Measurements on NaCaAlF6·H2O (P21/c) find a refractive index of 1.414 (thomsenolite, at 589 nm, single listed value).
Q: What does r2SCAN shifted to the HSE06 gap give for NaCaAlF6·H2O (P2_1/c)?
A: The refractive index at 589 nm (at 46° from a) is 1.42, the refractive index at 589 nm (along b) is 1.43 and the refractive index at 589 nm (at 40° from c) is 1.43.

Q: What does r2SCAN+rVV10 give for Na2PbHfCl8 (P2/m)?
A: The energy above hull is 62 meV/atom, the cohesive energy is 3.83 eV/atom, the density is 3.65 g/cm³ and the formation energy with spin-orbit coupling is -1.925 eV/atom.

Task: estimate the r2SCAN result for Ag4Bi3InS8 (silver bismuth indium sulfide) (R-3m).
Answer: states at the Fermi level per eV per atom of its element (Ag 4d) 0.028, states at the Fermi level per eV per atom of its element (Bi 6s) 0.017, states at the Fermi level per eV per atom of its element (Bi 6p) 0.002, states at the Fermi level per eV per atom of its element (In 5s) 0.027, states at the Fermi level per eV per atom of its element (In 5p) 0.003 and states at the Fermi level per eV per atom of its element (S 3p) 0.051

Task: estimate the r2SCAN+rVV10 result for Cm(NO3)(OH)2 (P2_1).
Answer: electron effective mass 9.90 electron masses